{"formula": "PbCo2F6", "sg": "P-31m", "xc": "DFT (LDA)", "maximum spin magnetic moment on a single atom [μB]": 2.595}
{"formula": "LiNd2O3H", "sg": "Immm", "xc": "PBEsol+SOC", "maximum spin magnetic moment on a single atom [μB]": 2.797, "maximum absolute site-resolved orbital moment m_orb [μB]": 1.914}
{"formula": "CoCrS2Br2", "sg": "P21/m", "case": "sheet, 1 layer", "xc": "vdW-DF", "maximum spin magnetic moment on a single atom [μB]": 2.842}
{"formula": "ScHfCoZn", "sg": "P4mm", "xc": "PBEsol+SOC", "remark": "doubtful", "maximum spin magnetic moment on a single atom [μB]": 0.351}